Calculated properties

r2SCAN molecular dynamics predicts that the recoil ejection of Zn from the surface of bare zinc-blende ZnS(110) (T = 0 K, cell area A = 1.22 nm², E_recoil = 7.413 eV, outward and ⊥ surface, Zn bound to 3 substrate S atoms, height −0.56 Å relative to the topmost atom, single trajectory) has a magnetization integrated over the atomic spheres of the Zn at 12.76 fs of 0.00 μ_B, a magnetization integrated over the atomic spheres of the Zn at 23.02 fs of 0.00 μ_B, a magnetization integrated over the atomic spheres of the Zn at 36.45 fs of 0.00 μ_B, a magnetization integrated over the atomic spheres of the Zn at 49.23 fs of 0.00 μ_B, a magnetization integrated over the atomic spheres of the Zn at 67.81 fs of 0.00 μ_B and a magnetization integrated over the atomic spheres of the Zn at 91.54 fs of 0.32 μ_B.